Compound, Symmetry, System, Theory, Remark, HSE06 hole injection barrier from GaAs at the lowest-energy surface [eV]
Cl3Ga, P2_1/c, "(100)-oriented surface, against: GaAs", "band alignment (HSE06, as a correction to r²SCAN+rVV10)", about 0.4 eV less on a face of like energy, 3.76